Simulation summary

Calculations on Mg4PdAl in I422, No. 97 with r2SCAN yield a formation energy from the elements of -0.30 eV/atom.
Calculations on PaHf2Se6 in C2/m, No. 12 with r2SCAN+rVV10 yield a formation energy from the elements of -1.51 eV/atom.
Calculations on Tl4MnI7 in P2_1/m, No. 11 with r2SCAN+U+rVV10 yield a formation energy from the elements of -0.61 eV/atom.
Calculations on Sc6SiP2S3 in C2/m, No. 12 with r2SCAN yield a formation energy from the elements of -1.79 eV/atom.
Calculations on Ni3Ir in Pmm2, No. 25 with r2SCAN yield a formation energy from the elements of 0.05 eV/atom.
Calculations on Hf2ZrGeO8 in I-42m, No. 121 with r2SCAN yield a formation energy from the elements of -3.29 eV/atom.
With r2SCAN, we obtain for Ca2Pd5Si3 in Ibam, No. 72 a formation energy from the elements of -0.77 eV/atom.
With r2SCAN, we obtain for La12ScCo7 in R-3, No. 148 a formation energy from the elements of 0.03 eV/atom.